First-principles data

| Compound | System | Functional | Remark | Electron injection barrier at the electrode from which the polarization points away [eV] | Electron SBH at the interface on the head side of the polarization vector [eV] | p-type Schottky barrier with polarisation pointing away from the interface [eV] | p-type Schottky barrier with polarisation pointing towards the interface [eV] |
|---|---|---|---|---|---|---|---|
| Pca2_1 ZrO2(111) ferroelectric capacitor with Au(111) electrodes under short-circuit boundary conditions | 6 cation layers thick, fcc Au strained to match the film, abrupt interfaces, single domain, polarization referenced to cubic fluorite | LDA on r2SCAN+rVV10 geometries | the same calculation in HSE06 missed its lab check; the electrode is strained by up to 6.8%; an electrode reconstructed | 1.85 | 1.57 | 1.96 | 2.24 |